near-interface trivalent silicon (two Si back bonds, one O back bond), SiO2 on Si(001) (1.2 Å into the Si from interface 1, total charge 0, reaction: Si• + HF → Si-F + H) was studied in r²SCAN (remark: one path at one site in one model; the released atom ends up bonded, not free; more than one step, with one saddle converged; not checked against measurements), where its forward barrier height equals 0.87 eV and its E_TS − E_FS equals 1.94 eV.
a C dangling bond back-bonded to three Si atoms near the interface of SiO2 on the polar faces of 4H-SiC (model 4) (0.8 Å into the 4H-SiC from interface 2, the C face, (000-1), of 4H-SiC against SiO2, total charge 0, reaction: C• + H2 → C-H + H) was studied in HISS (remark: one path at one site in one model; the same calculation in HSE06 missed its lab check), where its forward barrier height equals 0.19 eV.